Computed values

r²SCAN gives a (1 0 0)-oriented surface of β-brass (CuZn) (space group Pm-3m) (terminated by a half-occupied layer of Zn over Cu) a surface energy σ of 1.73 J m⁻².
r²SCAN+rVV10 with HSE06 band edges predicts that N incorporated on the Se sublattice in Ba1 Se2 (space group C2/c) (at the chemical potential limit most favorable to the defect) has an E_form (EF at midgap) of 4.12 eV.
HSE06 predicts that a pair made of Mg incorporated on the Si sublattice and the C self-interstitial in 4H-SiC (space group P63mc) (remark: Mg_Si–C_i can rearrange into a lower defect) has a charge-state transition level (+/0) referenced to the VBM of 0.93 eV, a charge-state transition level (+/0) under the CBM of 2.21 eV, a charge-state transition level (0/−) referenced to the VBM of 1.87 eV, a charge-state transition level (0/−) under the CBM of 1.27 eV, a charge-state transition level (−/2−) referenced to the VBM of 2.51 eV and a charge-state transition level (−/2−) under the CBM of 0.63 eV.
r²SCAN with HSE06 band edges predicts that F on O's site in Ge(TeO3)2 (space group P21/c) (site 4e at 0.27 0.71 0.59) has an unpaired electron number in the q = +1 state of 0.00, an unpaired electron number in the q = 0 state of 1 and an unpaired electron number in the q = -1 state of 0.00.